Calculated properties

CaSi (space group Cmcm), stoichiometric crystal
functional: PBEsol + transition-state theory with r2SCAN vibrations
remark: the same calculation in r2SCAN missed its lab check on diffusion in compounds; a lower path may exist
activation energy for net-transport (not tracer) diffusion of Ca along the a axis at 300 °C: 2.81 eV
lg D of Ca parallel to a at 100 °C, mass-transport diffusivity rather than tracer diffusivity, D in cm² s⁻¹: -38.8
lg D of Ca parallel to a at 300 °C, mass-transport diffusivity rather than tracer diffusivity, D in cm² s⁻¹: -25.5
lg D of Ca parallel to a at 400 °C, mass-transport diffusivity rather than tracer diffusivity, D in cm² s⁻¹: -21.8